[DFT (r2SCAN)] Nb3Ga2 (P4/mbm): mean on site force constant (Nb) = 202 N/m, mean on site force constant (Ga) = 203 N/m
[r²SCAN+SOC] ZnGaAlTe3Se (#1): undoped Seebeck coefficient (best conducting, 900 K) = -48 μV/K, undoped Seebeck coefficient (second, 900 K) = -74 μV/K, undoped Seebeck coefficient (third, 900 K) = -389 μV/K
[r²SCAN+U] MgMnSbO6 (P-31c), at 600 K: frequency below which heat is carried in 100 nm grains (50%) = 92 cm-1, frequency below which heat is carried in 100 nm grains (90%) = 246 cm-1
[r²SCAN+SOC] Zn3BeS4 (#160), hole carriers: highest power factor over relaxation time (with a coefficient of at least 100 microvolt per K, 600 K) = 20 ×10¹⁰ W/(m K² s)
[r²SCAN+rVV10] YbIn2Se4 (#66): vibrational free energy (50 K) = 21 meV/atom, vibrational free energy (100 K) = 14 meV/atom, vibrational free energy (200 K) = -14 meV/atom, vibrational free energy (298 K) = -54 meV/atom, vibrational free energy (600 K) = -218 meV/atom, vibrational free energy (1000 K) = -496 meV/atom
[r²SCAN+rVV10] LaCuSe2 (P2/m): highest phonon frequency = 218 cm-1, highest longitudinal phonon frequency at gamma = 211 cm-1, mean phonon frequency = 125 cm-1, Debye temperature of the mean phonon frequency = 240 K, widest phonon gap = 0 cm-1, zero point energy = 23.2 meV/atom
[r²SCAN+rVV10] Ga2S3 (digallium trisulfide) (#36), T = 300 K: median free path (heat carriers) = 38 nm, median speed (heat carriers) = 2.6 km/s, median lifetime (heat carriers) = 12 ps
[DFT (r2SCAN)] CsIn(HPO4)2 (#2): highest polar longitudinal frequency = 3271 cm-1